Calculated properties

With r2SCAN on r2SCAN+rVV10 geometries, we obtain for a vacuum-separated ZrO$_2$ (110) slab containing 8 cation layers and constructed from the monoclinic structure (space group P21/c) (at +1.5% biaxial strain, bare) (remark: not checked against measurements) a surface energy (mean of both faces, relative to the equally strained crystal) of 1.44 J/m2, an energy relative to the bulk monoclinic (P21/c) phase without strain of 455.3 meV per cation, an energy of the equally strained crystal that it was cut from relative to the bulk monoclinic (P21/c) phase without strain of 8.5 meV per cation and a magnitude of the difference between its faces' vacuum levels of 0.00 eV.